S incorporated on the Br sublattice (S_{Br}) in RbCaBrI2 in P21/m (1 in 6) was studied in HISS (remark: doubtful), where its calculated widest gap near the Fermi level equals 2.660 eV.
Within BEEF-vdW, Ba2AuO2Cl in R-3m is found to have a calculated widest gap near the Fermi level of 2.506 eV and a calculated gap between filled and empty levels of 2.506 eV.
Se incorporated on the S sublattice (Se_{S}) (site 1 of 2) in Mg5MnS6 in C2/m (16.7% Se) was studied in DFT-r2SCAN, where its calculated widest gap near the Fermi level equals 2.332 eV and its calculated gap between filled and empty levels equals 2.332 eV.
CaZn3F8 in Cm was studied in DFT-HSE06, where its calculated widest gap near the Fermi level equals 6.346 eV and its calculated gap between filled and empty levels equals 6.346 eV.
Within DFT-HSE06, ordered In0.375Ga0.125Al0.5N in Pm is found to have a calculated widest gap near the Fermi level of 2.684 eV and a calculated gap between filled and empty levels of 2.684 eV.
Si7C4Ge3 in R3 was studied in revTPSS, where its calculated widest gap near the Fermi level equals 0.520 eV and its calculated gap between filled and empty levels equals 0.520 eV.
CaAl2O4 in P21/m was studied in evGW0@r²SCAN, where its calculated widest gap near the Fermi level equals 7.851 eV and its calculated gap between filled and empty levels equals 7.851 eV.
Within DFT-HSE06, Se incorporated on the Sb sublattice (Se_{Sb}) in K2AgSb in Cmcm (12.5% Se) is found to have a calculated widest gap near the Fermi level of 1.481 eV and a calculated gap between filled and empty levels of 0.000 eV.
Within PBEsol+U, La2PbTiO6 in R3 is found to have a calculated widest gap near the Fermi level of 2.581 eV and a calculated gap between filled and empty levels of 2.581 eV.
Within DFT-PBEsol, the neutral Xe interstitial (Xe_{i}) in Y2NiF8 in C2/m (33-atom cell) (remark: doubtful) is found to have a calculated widest gap near the Fermi level of 2.472 eV.
Within DFT-r2SCAN, a neutral Al-on-P antisite (site 2 of 6) in Al2BP3 in Cm (72-atom cell) is found to have a calculated widest gap near the Fermi level of 0.521 eV and a calculated gap between filled and empty levels of 0.521 eV.
Nb incorporated on the Bi sublattice (Nb_{Bi}) in tetragonal scheelite BiVO4 (1 in 4) was studied in DFT-PBEsol, where its calculated widest gap near the Fermi level equals 1.756 eV and its calculated gap between filled and empty levels equals 0.000 eV.